Task: estimate the PBE result for a sheet of vanadium diselenide.
Answer: work function 5.00 eV

Q: What does PBEsol give for a sheet of Ti$_{3}$S$_{2}$Se$_{4}$?
A: The work function is 5.41 eV.

Task: estimate the PBE result for a sheet of niobium diselenide (+1.5% biaxial strain in its plane).
Answer: work function 5.59 eV

Q: What does PBE give for a sheet of HfSeTe (remark: doubtful)?
A: The work function is 4.74 eV.

Q: What does r2SCAN give for a sheet of HfMoTe$_{4}$ (+0.8% biaxial strain in its plane) (remark: doubtful: the cells may differ in a second way, such as a distortion that only some of them made, so their differences needn't come from the stated change)?
A: The work function is 5.38 eV.

Q: What does r2SCAN give for a sheet of TiSe2 (on the lattice of TaSe2) (remark: doubtful)?
A: The work function is 5.42 eV.

Q: What does PBEsol give for a sheet of titanium ditelluride?
A: The work function is 4.89 eV.

Q: What does HSE06 give for a sheet of vanadium disulfide (-2.4% biaxial strain in its plane) (remark: doubtful: this k-mesh is coarse for a metal)?
A: The work function is 5.30 eV.

Task: estimate the PBEsol result for a sheet of vanadium(III) oxybromide (-0.75% biaxial strain in its plane).
Answer: work function 4.89 eV

Task: estimate the PBE result for a sheet of NbWS$_{2}$Se$_{2}$ (remark: doubtful).
Answer: work function 5.36 eV

Task: estimate the rSCAN result for a sheet of NbMoS4.
Answer: work function 6.23 eV

Q: What does PBE give for a sheet of TiSn$_{2}$Se$_{6}$?
A: The work function is 5.68 eV.